| crystal | space group | system | method | result |
|---|---|---|---|---|
| In3PbAl8 | P-3m1 | - | DFT (PBE) | ρ_calc 5.040 g cm⁻³; average nearest-neighbor distance 2.910 Å; lattice constant a 6.312 Å; lattice constant c 7.329 Å; avg. distance from In to its 12 NNs 3.156 Å; avg. distance from Pb to its 12 NNs 3.194 Å |
| tetragonal MgO2Zn | I4_1/amd, #141 | (001) slab, thickness t = 10.6 Å | r2SCAN+rVV10 | conduction band minimum below the vacuum level 2.72 eV |
| orthorhombic Hf2N3Nb | Cmcm, #63 | - | PET-OMAD-S (machine-learned potential) | volume per atom 11.1 Å³ per atom |
| monoclinic AlAs4Ga3 | Pm, #6 | Si at the Ga position (site 1 of 3), substituted fraction x = 1/12 | DFT (PBEsol) | lattice constant a 6.598 Å; lattice constant b 4.016 Å; lattice constant c 6.943 Å; average nearest-neighbor distance at the 4-coordinate dopant site 2.401 Å; per-atom volume change ΔV/V0 -0.027 % |
| trigonal HfTe2 | P-3m1, #164 | two-dimensional (2D) nanosheet, 2L | PBE+D3(BJ) | work function φ 4.75 eV |
| rhombohedral AlAsBBi | R3m, #160 | (11-20) slab, thickness t = 3.9 Å | PBE+D4 | IP 4.92 eV |
| orthorhombic AlCl4Cr3O4 | Amm2, #38 | two-dimensional (2D) nanosheet, 1-layer slab | rev-vdW-DF2 | energy of cleavage 0.22 J/m2 |
| monoclinic Al5Co2Rh3 | C2/m, #12 | (100) slab, thickness t = 18.0 Å | r2SCAN meta-GGA | DOS near EF (about ±0.2 eV) 0.371 states/eV per atom |